When a surface W atom (bonded to 10 W, and to W and Cl of the adsorbate; 0.1 Å above the adsorbate-free surface's top heavy atom; one of 4 alike) beside the adsorbed product of the step WCl4* → WCl3* + Cl* (earlier: WCl5 dissociates at its bond to Cl) on clean W(110) (areal coverage of 0.88 per square nanometer) is calculated with r2SCAN+rVV10 (remark: the product may have lower forms), the shortest bond length W-W is 2.74 Å, the longest bond length W-W is 3.21 Å, the bond length W-W (to the adsorbate) is 2.56 Å and the bond length W-Cl (to the adsorbate) is 2.63 Å.
We ran r2SCAN molecular dynamics on the recoil ejection of F from the surface of (100) surface of aluminum, initially bare, with 25.1 fluorine atoms added per square nanometer (primary knock-on atom F in the topmost position, 2 F–Al bonds to the slab, directed along the normal toward vacuum, 1.27 nm² cell, 0 K) (remark: not checked against measurements) and found that its outward kinetic energy left to the F once it has escaped (estimated after a recoil of 10.17 eV) is 0.72 eV and its outward kinetic energy left to the F once it has escaped (estimated after a recoil of 11.39 eV) is 1.89 eV.
We ran HSE06 on a Hf–Y defect pair (HfAl–YAl) in corundum (Al₂O₃) (charge 0, spin 1/2, about C3 symmetry, nucleus: Al with 6 O at 1.82 to 1.99 Å, 2.9 Å from the atom with the most spin, mean of 3 alike) and found that its quadrupole coupling eQVzz/h of ²⁷Al is 3.81 MHz, its field-gradient asymmetry η is 0.56, its net spin on the atom (in its Voronoi cell) is 0.002 electrons, its net s spin on the atom (in its PAW sphere) is 0.001 electrons and its net d spin on the atom (in its PAW sphere) is 0.001 electrons.
We ran r²SCAN on an In atom (bonded to 6 O; 3.56 Å from the defect) at interstitial H (charge +1; as a hydroxyl; nearest metals Ga at 2.6 Å, In at 2.7 Å, In at 2.7 Å, Ga at 3.0 Å and Zn at 3.4 Å) in amorphous InGaZnO4 (remark: not checked against measurements; a learned potential made the glass; includes a lasting rearrangement of the glass; without the cell's charged background, about 0.2 eV higher per unit of positive charge; with the core hole its sign may differ) and found that its initial-state In 1s binding-energy shift (relative to its element's mean in the defect-free film) is -0.56 eV and its initial-state In 1s binding-energy shift (relative to the same atom without the defect) is -0.17 eV.
We ran r2SCAN on HSE06 geometries on substitutional Au on the Zr site (AuZr) in baddeleyite (ZrO₂) (charge +2, spin 1/2, about C1 symmetry, nucleus: O with 1 Au at 2.01 Å and 2 Zr at 2.18 to 2.26 Å, 2.64 Å from the atom with the most spin) and found that its quadrupole coupling eQVzz/h of ¹⁷O is -10.5 MHz and its net spin on the atom (in its Voronoi cell) is 0.051 electrons.
We ran optB88-vdW//rev-vdW-DF2 on the reaction RuOF4* → RuOF3* + F* on Ru(0001) precovered with 23.6 B per nm² (1.02 nm² cell) (remark: the same calculation in rev-vdW-DF2 missed its lab check on clean surfaces' barriers; the layer has a lower arrangement that the search missed; the search may have missed a lower arrangement of the layer) and found that its energy of the transition state relative to the gas-phase reactant is -4.67 eV.
We ran DD-PBE0 on HSE06 geometries on C on B's site next to a vacancy of B in h-BN in P63/mmc (at the measured lattice, charge -1, spin 1/2, about Cs symmetry, nucleus: B with 3 N at 1.39 to 1.50 Å, 1.39 Å from the atom with the most spin) and found that its isotropic ¹¹B hyperfine coupling a is 5.04 MHz, its axial ¹¹B hyperfine coupling b (A∥ = a + 2b) is 5.39 MHz, its quadrupole coupling eQVzz/h of ¹¹B is 3.27 MHz and its net spin on the atom (in its Voronoi cell) is 0.009 electrons.
We ran rev-vdW-DF2 on an ordered monolayer of the thiol C18H38S (R-SH → RS* + ½ H2, R = octadecyl) on clean Ti(0001) (3.85 molecules/nm², 2 per cell) (remark: not checked against measurements; r2SCAN+rVV10's magnetism here may be an artefact) and found that its work function of the uncoated surface is 4.59 eV.
We ran PBEsol on HSE06 geometries on Re on Al's site in wurtzite AlN in P63mc (charge +3, spin 1/2, about Cs symmetry, nucleus: Al with 4 N at 1.84 to 2.06 Å, 3.12 Å from the atom with the most spin, mean of 2 alike) (remark: the isotropic part lacks core polarization) and found that its isotropic ²⁷Al hyperfine coupling a is 7.53 MHz and its axial ²⁷Al hyperfine coupling b (A∥ = a + 2b) is 0.87 MHz.
We ran binary-encounter-Bethe (BEB) theory on G0W0 levels//ωB97X-D3(BJ) on gaseous ZrF4(AsH3) (name: (arsine)tetrafluorozirconium) (remark: not checked against measurements) and found that its electron-impact ionization rate coefficient (Maxwellian electrons, kT = 2 eV) is 9.2e-17 m³/s, its electron-impact ionization rate coefficient (Maxwellian electrons, kT = 3 eV) is 1.1e-15 m³/s, its electron-impact ionization rate coefficient (Maxwellian electrons, kT = 5 eV) is 1e-14 m³/s and its electron-impact ionization rate coefficient (Maxwellian electrons, kT = 10 eV) is 6.8e-14 m³/s.
When [Au(C₃H₃O₄)(H₂O)] in water (linear, singlet, ligand bound by 1 carboxyl O, protonated at carboxyl O; ligand, in any protonation state: malonate) is calculated with B3LYP-D4/C-PCM with no outer waters, the bond length from Au to the ligand's carboxyl O is 2.032 Å and the bond length from Au to water is 2.084 Å.
We ran rev-vdW-DF2 on SiH2Cl2 adsorbed on Si-terminated PtSi(011) (axes b < a < c) precovered with 15.8 Si per nm² (1.58 nm² cell) (remark: the search may have missed a lower arrangement of the layer) and found that its Cl-Si bond length within the adsorbate is 2.06 Å and its longest Si-H bond length within the adsorbate is 1.49 Å.